Simulation summary

Formula	Functional	Remark	Result
NaErS2(10-14)/NaYS2(10-14)	r2SCAN+rVV10	-	work of interfacial separation 1.28 J/m2; shortest interfacial contact distance 2.72 Å; interfacial dipole energy 0.104 eV
Fm-3m ErAs(100) on Fm-3m Cu(100)	r2SCAN+rVV10	-	work of interfacial separation 1.94 J/m2; shortest interfacial contact distance 2.53 Å; ΔΦ (film relative to the substrate) -0.547 eV
SnSe(010) [Cmcm]/Na3P(0001), lattice match 2	r2SCAN+rVV10 with HSE06 band edges	-	Ev(film) - Ev(substrate) 0.227 eV; Ec(film) - Ec(substrate) -0.441 eV
quartz-type gallium arsenate	HSE06 with spin-orbit coupling where it matters, at 300 K	-	n-type DOS effective mass md* at the HSE06 level 0.43 m₀
TaON(11-1)/CdTe(100)	r2SCAN+rVV10	-	work of interfacial separation 0.494 J/m2; shortest interfacial contact distance 2.33 Å; interfacial dipole energy -0.401 eV
SiGe(110) with a Pt2Si overlayer	r²SCAN	-	specific interface energy γi 0.473 J/m2
LuMg(100)/FeCo(110)	r2SCAN+rVV10	-	work of interfacial separation 3.33 J/m2; shortest interfacial contact distance 2.51 Å; ΔΦ (film relative to the substrate) -1.78 eV
interface of In0.5Ga0.5P with In0.6875Al0.1875Ga0.125As0.4375P0.5625, (001) orientation, at the in-plane lattice constant of GaAs	HSE06 with spin–orbit coupling	-	Ec(second layer) - Ec(first layer) -0.229 eV; Ev(first layer) - Ev(second layer) -0.278 eV; calculated Eg(first layer) 1.94 eV; calculated Eg(second layer) 1.43 eV
monoclinic Al2O3(100)/MgB4(001)	r2SCAN+rVV10	-	work of interfacial separation 0.882 J/m2; shortest interfacial contact distance 1.66 Å; interfacial dipole energy -1.92 eV
NiTe2(0001)/Nb2O5(100)	r2SCAN+rVV10	-	shortest interfacial contact distance 3.02 Å; interfacial dipole energy -0.334 eV
Ca2AsI(0001) contacted by Ti2O(0001)	r2SCAN+rVV10 with HSE06 band edges	this method failed a lab check: a barrier's change between two metals on one substrate	Ec − EF at the interface 1.11 eV; EF − Ev at the interface 0.994 eV
I4/mmm In(001) on Pmc21 InGaN2(010) [wurtzite (10-10)]	r2SCAN+rVV10 with HSE06 band edges	this method failed a lab check: a barrier's change between two metals on one substrate	Ec − EF at the interface 0.0565 eV; EF − Ev at the interface 1.54 eV